According to PBEsol, Na2LaBiSeS3 [Pm] has a static relative permittivity of 32.3. According to r2SCAN, Ni3Si3Ti2Zr [P3m1, no. 156] (under biaxial strain of -1.5% in the (0001) plane) (remark: doubtful) has a static relative permittivity of 25.0. At the r2SCAN level, ordered Mg0.4Zn0.6Se0.6S0.4 [Cm, no. 8] shows a static relative permittivity of 8.1. According to PBEsol, wurtzite MgSe [P6_3mc, no. 186] has a static relative permittivity of 7.3. At the r2SCAN level, CdLiO2Rb [C2/m, no. 12] shows a static relative permittivity of 8.9. At the PBEsol level, CuInS4Si [I-4, no. 82] (under biaxial strain of -0.5% in the (001) plane) shows a static relative permittivity of 10.0. According to LDA, HIOSr [P6_3mc, no. 186] has a static relative permittivity of 7.3. At the r2SCAN level, CdMgS3Zn [R3m, no. 160] (under uniaxial strain of +2% in the [11-20] direction, other dimensions fixed) shows a static relative permittivity of 8.3. At the PBEsol level, K2LiScI6 [I4/m] shows a static relative permittivity of 16.0. At the PBEsol level, AuSe2Y [R-3m, no. 166] shows a static relative permittivity of 11.3. According to PBEsol, AcSBr [P4/nmm] (-1.2% uniaxial strain along [001]) has a static relative permittivity of 12.2. At the PBEsol level, F4O2Rb2Te [I4/m, no. 87] (-0.8% uniaxial deformation along [001]) shows a static relative permittivity of 5.6.